Simulation summary

anatase TiO2(001) hydroxylated to 4.7 terminal OH groups/nm², Ti atom (in C3H9O3Ti; bonded to 3 O, and to 2 O of the surface) of the adsorbed product of the step O-H* + Ti(OMe)4 → O-Ti(OMe)3* + MeOH, coverage 0.78 per nm² by r2SCAN ΔSCF on r2SCAN+rVV10 geometries (remark: not checked against measurements; the real surface's full reconstruction is left out; the product may have lower forms; less sure for a transition metal in a compound) -> core-level Ti 2p3/2 binding-energy shift (relative to Ti bonded to 4 O in gaseous Ti(OMe)4) 0.42 eV, initial-state part of the Ti 2p3/2 shift (relative to Ti bonded to 4 O in gaseous Ti(OMe)4) 1.73 eV, final-state (screening) part of the Ti 2p3/2 shift (relative to Ti bonded to 4 O in gaseous Ti(OMe)4) -1.31 eV